First-principles data

At the LAK on r2SCAN geometries level, an In atom (bonded to 4 O and 1 H; to 5 O without the defect; 1.79 Å from the defect) at an O vacancy holding one H (charge +1; as H on metal; the missing O was bonded to 2 In and 2 Zn; nearest metals Zn at 1.5 Å, In at 2.2 Å, In at 2.3 Å, Zn at 2.3 Å and Zn at 3.4 Å) in amorphous mixed oxide of indium, gallium and zinc in the atomic proportions 3:1:1 (remark: such values missed their lab check, which had only other elements; a learned potential made the glass) shows a quadrupole coupling C_Q of ¹¹⁵In of -319 MHz.
According to LAK on r2SCAN geometries, an O atom (bonded to 4 In; 2.86 Å from the defect) at an O vacancy holding two H (charge +2; as one H on metal and a hydroxyl; the missing O was bonded to 2 In and 1 Zn; nearest metals Zn at 1.9 Å, In at 2.3 Å, In at 2.5 Å, Zn at 2.7 Å and In at 3.4 Å) in amorphous In-Zn oxide (In:Zn = 5:1) (remark: such values missed their lab check; a learned potential made the glass) has a quadrupole coupling C_Q of ¹⁷O of 3.61 MHz.
At the r2SCAN on r2SCAN+rVV10 geometries level, an N atom (bonded to H, C and Si, and to Mo of the surface; one of 2 alike) of intact adsorbed SiH2(NHtBu)2 on bare Mo(110) slab (adsorbed at a surface density of 0.65 × 10¹⁴ per cm²) (remark: at best metastable, as a reacted form is lower) shows a Bader charge of N (ground state) of -1.51 e, a Bader charge of N (with the core hole, counting its charge) of -1.38 e and an adsorbate's gain of Bader electrons with the core hole (which overstates the charge transfer) of 0.61.
According to HSE06 hybrid DFT, Cl on O's site next to Li on Ga's site in beta-Ga2O3 [C2/m] (charge +1, spin 1, on the Ga site with 4 O at a mean 1.84 Å and the O site with 3 Ga at a mean 1.91 Å, about Cs symmetry, nucleus: O with 1 Li at 1.84 Å and 2 Ga at 1.89 to 1.99 Å, with the most spin, mean of 2 alike) has a net p spin on the atom (in its PAW sphere) of 0.639 electrons.